Calculated properties

Compound & Symmetry & Functional & Electrons per atom (filled shells, N 2p) & Band centre from the valence band top (filled shells, N 2p) [eV] & Electrons per atom (filled shells, S 3p) & Band centre from the valence band top (filled shells, S 3p) [eV] \\
\hline
C13H13NO2S & P2_1, No. 4 & r²SCAN+rVV10 & 3.5 & -4.05 & 3.8 & -3.39 \\